First-principles data

[DFT-r2SCAN] Pt2Au2Mg3Ag (R-3m, #166): cell volume per atom = 16.8 Å³ per atom
[DFT-r2SCAN] Nb10FeCo (I4/mmm, #139): cell volume per atom = 16.9 Å³ per atom
[DFT-HSE06] Li4Ba2AsP3 (Amm2, #38): cell volume per atom = 20.2 Å³ per atom
[DFT-PBEsol] Hf6CO2 (P-31m, #162): cell volume per atom = 15.2 Å³ per atom
[DFT-PBEsol] CaSnN2 (R-3m, #166): cell volume per atom = 13.0 Å³ per atom
[SevenNet-l3i5 (machine-learned potential)] Au5Ag4In2 (Pbam, #55): cell volume per atom = 19.2 Å³ per atom
[GAM] FrCsAu6Se4 (C2/m, #12): cell volume per atom = 37.2 Å³ per atom
[DFT-r2SCAN] Sn2Cd2PbSeTe4 (Cmmm, #65): cell volume per atom = 30.3 Å³ per atom